At the PBE+D3 level, lead tin iodide (Pb<sub>3</sub>SnI<sub>8</sub>) (P2/m, no. 10) shows a harmonic average of the effective mass of holes over crystal directions of 1.025 mₑ.